Within DFT-PBEsol, the (11-20) surface of BaGdO2 [R-3m] (3.5 Å film) is found to have a net spin moment of 1.87 μB per atom.

YbMn2Ge2(100) [I4/mmm, tetragonal] (7.8 Å film) was studied in optB86b-vdW (remark: 4f moments left out), where its net spin moment equals 0.88 μB per atom.

Within DFT-PBEsol, WCo4Al(10-10) [P-3m1, trigonal] (4.0 Å film) is found to have a net spin moment of 0.75 μB per atom.

Within rev-vdW-DF2, MnIr4(001) [I4/m, tetragonal] (7.6 Å film) (remark: not the ground state) is found to have a net spin moment of 0.59 μB per atom.